First-principles data

Within MACE-MPA-0 (machine-learned potential), the W-Fe compound WFe in Cmmm, No. 65 (-3.6% equibiaxial strain in (001)) is found to have an average volume per atom of 13.2 Å^3/atom.
Within PBE+U, lithium chromium silver oxide (Li2Cr6AgO12) in P-3, No. 147 is found to have an average volume per atom of 10.1 Å^3/atom.
Within PBEsol, lead iron hafnium oxide (PbFe2HfO6) in P4/mmm, No. 123 (external pressure of 6 GPa) is found to have an average volume per atom of 10.0 Å^3/atom.
CdZnSSe in P3m1, No. 156 (-1% equibiaxial strain in (0001)) was studied in Stillinger-Weber (force field), where its average volume per atom equals 23.5 Å^3/atom.